DFT results

| compound | symmetry | case | functional | remark | result |
|---|---|---|---|---|---|
| a-HfAl$_2$O$_5$ | - | one triplet O2 molecule, at one cell's lowest site, centred 2.04 Å from the nearest atom of the undisturbed glass, closest contact O to O 2.21 Å | PBE0-D3(BJ) on r²SCAN+rVV10 geometries | not checked against measurements; a learned potential made the glass; bonds of the glass change; the search can miss sites where the gas takes an electron or reacts; the gas is partly an ion, which semilocal DFT favours; some of the gas's spin passes to the glass | gas insertion energy E$_{ins}$ (w.r.t. the free gas, negative for binding) 1.98 eV |
| baddeleyite (zirconia) | - | F$_{O}$-F$_{i}$, charge +1, spin 1/2, on the O site with 3 Zr at a mean 2.09 Å, about C1 symmetry, nucleus: Zr with 7 O at 2.06 to 2.27 Å, 2.16 Å from the atom with the most spin | PBEsol on HSE06 geometries | - | C$_Q$(⁹¹Zr) 15.7 MHz; Voronoi atomic spin population ρ -0.013 electrons |
| gallium zinc oxide (amorphous, 1 Ga per 1 Zn) | - | Zn atom (bonded to 4 O at 1.97 to 1.98 Å), defect-free, quenched sample 5 | r²SCAN with semicore states | such values missed their lab check; a learned potential made the glass | ⁶⁷Zn C_Q 6.8 MHz |
| the reaction Si3H8* + Br* → SiH3SiH2SiH2* + HBr* on Si-terminated hexagonal MoSi2(10-11) | - | - | optB88-vdW//rev-vdW-DF2 | not checked against measurements; the surface itself rearranges; a bond is so stretched that an adsorbate may be little more than its pieces | ΔE$_{rxn}$ (species adsorbed separately) 0.62 eV |
| hafnium disulfide | P$\bar{3}$m1 | 1T polytype, in shear on (0001) along [1-100], other stresses relaxed | optB88-vdW | the same calculation in r2SCAN+rVV10 missed its lab check; the indices depend on the axes' setting, which may be turned 180° about c from the usual one | ideal shear strength (ISS) taken as the first peak in true stress 0.44 GPa |
| the aqueous cleavage of the W-O bond of WO2(OH)-OWO2OH (a cluster model of WO3) by H3PO4 | - | no further explicit waters, etchant at 1 mol/L, a path on which the metal first binds the new group | ωB97M-V/C-PCM//B3LYP-D4 | this method missed its lab check; in ωB97M-V/SMD it lies below a neighboring minimum, so is no barrier from that side; includes the metal's uptake of water; the metal may hold too few waters; forms with a further bridge, which can be much lower, were left out | ΔG(TS3, W–O cleavage) vs. separated reactants at 25 °C -1.3 kJ mol⁻¹ |
| hydroxylated (001) surface of anatase TiO$_2$ with 4.7 terminal OH groups per nm² | - | N atom (bonded to 3 Si, and to Ti of the surface) of intact adsorbed trisilylamine, coverage 0.78 per nm² | HSE06 ΔSCF on r²SCAN+rVV10 geometries | not checked against measurements; the real surface's full reconstruction is left out | N 1s binding energy shift relative to N bonded to 3 Si in gas-phase SiH$_3$(NSi$_2$H$_6$) -0.63 eV |
| [Ba(C$_5$H$_7$O$_2$)(OH)(H$_2$O)$_7$](aq) | - | distorted bicapped square antiprismatic, singlet, ligand bound by 2 carbonyl O; ligand, in any protonation state: acetylacetonate | B3LYP-D4/C-PCM with no outer waters | - | O–H bond length of the H with the most positive partial charge 0.970 Å; ZPE correction 761.2 kJ mol⁻¹; coordination number of the Ba center 10.0 |
| vacancy-compensated Mg-doped Pca2₁ Hf$_{0.5}$Zr$_{0.5}$O$_2$, Mg on 6.25% of cation sites and vacancies on 3.12% of O sites | - | (001) film at 0% biaxial strain, one quasi-random Hf15Zr15Mg2O62 cell, uniform polarization reversal with oxygen crossing the cation planes, through Pbcm | r2SCAN | the same calculation in r2SCAN+rVV10 missed its lab check; real films switch at far lower fields | theoretical intrinsic coercivity from the steepest slope of the polarization-reversal path, forward 21.4 MV/cm; E$_c$,int from the path's maximum slope, backward direction 14.8 MV/cm |
| SiO$_2$(101) (α-cristobalite, 4.9 single silanols/nm²) | - | reaction O-H* + SiMe(OMe)3 + MeNH2 → O-SiMe(OMe)2* + MeOH + MeNH2 (first ligand exchange), 1.63 nm² cell | r²SCAN+rVV10 | - | final-state Si–O bond length (new bond) 1.62 Å |
| O monovacancy near the interface of SnO(001) capped with amorphous Al$_2$O$_3$ | - | 1.5 Å into the amorphous Al2O3 from interface 2, at a site bonded to 3 Al, Fermi level at the VBM of SnO, against O2 molecules | HISS | one site in one model; a lower structure may be missing; not checked against measurements | formation energy of the +2 charge state 7.28 eV |
| additional Mo atom in BPSG containing three B and two P atoms for every 14 Si atoms | - | charge +1, Fermi level at mid-gap, mean over cells' lowest sites | PBEsol on r²SCAN geometries | not checked against measurements; the glass is a bond-switching model; this method may prefer other sites | E$_{sol}$ (ref. bulk Mo) 4.06 eV; solution energy referenced to the isolated Mo atom -3.06 eV |
| bare Si(111) reconstructed 2×2 with adatoms and rest atoms | - | C atom (bonded to H and 2 C; C-C 1.34 to 1.48 Å; one of 2 alike) of intact adsorbed aniline, coverage 0.65 per nm² | r²SCAN ΔSCF on r²SCAN+rVV10 geometries | the real surface's full reconstruction is left out; less sure, as electrons probably drifted into a level that the hole pulls down | BE(C 1s) relative to E$_{vac}$ of the surface prior to adsorption (single-line experimental calibration) 288.84 eV |
| H in-diffusion at Al/Ru-terminated RuAl(110) | - | 1.3 H atoms/nm², from its most stable site on the surface to that up to 2.15 Å deep, no tunneling | r²SCAN+rVV10 + harmonic transition-state theory on rescaled rev-vdW-DF2 geometries and vibrations | not checked against measurements; the slab may have a lower magnetic state | log₁₀[k(200 °C)/s⁻¹] 0.8; log₁₀[k(300 °C)/s⁻¹] 2.9; log₁₀[k(400 °C)/s⁻¹] 4.5 |
| 4H-silicon carbide | - | substitutional boron on the silicon site adjacent to substitutional vanadium on the silicon site, in its lowest form at each charge | DD-r²SCAN | the pair may not be bound; not checked against measurements | (−/2−) CTL above the VBM 2.57 eV; pressure coefficient of ε(-1/-2) − E$_V$ 17 meV/GPa; shift per unit pressure of the (-1/-2) trap depth measured from the conduction band edge, E$_C$ − E$_T$ -14 meV/GPa |
| amorphous HfO$_2$ surface carrying 6.7 × 10¹⁴ OH/cm² | - | band of the bend of OH bonded to two Hf (the highest in wavenumber of 5 such; one mode per cell) at the reacting site before the step O-H* + MoO2Cl2 → O-MoO2Cl* + HCl, 1.2 nm² cell | PBEsol | such values missed their lab check in r2SCAN+rVV10; one small patch, and a learned potential made the glass | harmonic wavenumber 941 cm⁻¹ |
| zincblende gallium arsenide | - | B$_{Ga}$-Mg$_{Ga}$, charge -1, atom: Mg with 4 As at 2.54 to 2.56 Å, part of the defect | PBEsol ΔSCF on r²SCAN geometries | such values missed their lab check, which had only other elements; one k-point can split like atoms by about 0.3 eV; the frozen core may make Mg's shifts 10 to 20% too large | Mg 2p XPS chemical shift vs. Mg on the Ga site (q = -1) 0.07 eV |
| trinickel silicide | Pm$\bar{3}$m | Os$_{Ni}$ defect | PBEsol on r²SCAN geometries | not checked against measurements | solution energy of Os relative to bulk Os and bulk Ni 1.41 eV |
| otherwise unpassivated GaN(10$\bar{1}$0) surface | - | reaction GaCl3(g) + NH2* → NH(GaCl2)* + HCl(g) (exchange with a surface group; the two bonds swap partners) at a surface Ga atom, a neighbouring N bears H, 1.32 nm² cell | HSE06-D3(BJ)//r²SCAN+rVV10 | not checked against measurements; other bonds change too | energy of the separated products relative to the separated reactants -1.13 eV |
| Al(CH$_3$)F* dissociation to Al(CH$_3$)* + F* at the (111) surface of platinum | - | - | harmonic transition-state theory on RPBE//rev-vdW-DF2 | a bond is so stretched that an adsorbate may be little more than its pieces | 200 °C forward rate constant, log10(k/s⁻¹) -5.6; 300 °C forward rate constant, log10(k/s⁻¹) -2.3; 400 °C forward rate constant, log10(k/s⁻¹) 0.1 |
| amorphous Al2O3 on β-Ga2O3(-201) | - | O atom (bonded to 2 Al at 1.82 to 1.90 Å and 2 Ga at 2.17 to 2.20 Å; 5.0 Å from the defect's centre; 1.2 Å into the amorphous Al2O3 from the interface) at interstitial H (charge +1; 0.5 Å into the amorphous Al2O3 from the interface) in a stack | HSE06 | one small model of the interface; the glass has partly ordered | IAO partial charge on O in the ground state -0.82 e |
| molybdenum monocarbide | P$\bar{6}$m2 | In$_{Mo}$ defect | RPBE on r²SCAN geometries | not checked against measurements | solution energy of In relative to bulk In and bulk Mo 5.24 eV |
| titanium | P6$_3$/mmc | potassium diffusion via vacancies, on Ti's site, paired with a vacancy of Ti | r2SCAN | not checked against measurements; a structure wasn't relaxed in its final electronic state | barrier to long-range 3D migration 1.35 eV; peak energy of the highest impurity–vacancy exchange step, measured from the most strongly bound impurity–vacancy pair 1.35 eV; solute–vacancy binding enthalpy at 0 K (positive when the pair is bound) 1.26 eV |
| adsorbate-free Rh(111) | - | band of the skeletal bend at CH bonded to two C and Rh (mixed with the antisymmetric Rh-C stretch of CH bonded to two C and Rh; Rh-C stretch of CH bonded to two C and Rh; the 3rd highest in wavenumber of 3 such; one mode per cell) at the reacting site after the step RuCp2 → Ru(C5H5)* + C5H5*, 1.0 nm² cell | rev-vdW-DF2 | such values missed their lab check in r2SCAN+rVV10; the product may have lower forms | harmonic wavenumber 390 cm⁻¹ |